## hexagonal MoWN<sub>4</sub> (P-6m2, hexagonal), (1,1) superlattice
AK13 results
remark: doubtful
direction-averaged optical dielectric constant: 14.48
long-wavelength index of refraction (isotropic average): 3.805

## tetragonal SrCaMg<sub>2</sub>Cu<sub>4</sub> (P4/mmm, tetragonal), (2,2) superlattice
PET-OMat-S (machine-learned potential) results
average volume per atom: 19.9 Å^3/atom

## Mg4Co2Zn3Cd3 (R-3m), 1 + 1 superlattice
HSE06 hybrid DFT results
theoretical energy gap: 0.00 eV

## rhombohedral Pt<sub>2</sub>Co<sub>3</sub>Cu<sub>3</sub> (R-3m, rhombohedral), (2,2) superlattice
DFT (PBEsol) results
average volume per atom: 12.1 Å^3/atom

## orthorhombic ScInN<sub>2</sub> (Pmn2<sub>1</sub>, orthorhombic), (2,2) superlattice
RPA@r²SCAN results
ΔH<sub>f</sub>: -0.86 eV atom⁻¹

## LaSc2Si (Cmcm)
DFT (PBEsol) results
ΔH<sub>f</sub>: -0.45 eV atom⁻¹

## tetragonal MgGeSbAs (P-4, tetragonal), (2,2) superlattice
DFT (PBEsol) results
ΔH<sub>f</sub>: -0.12 eV atom⁻¹

## orthorhombic Li<sub>2</sub>MnCl<sub>4</sub> (Cmmm, orthorhombic)
SevenNet-l3i5 (machine-learned potential) results
θ<sub>D</sub> from elastic constants: 286.6 K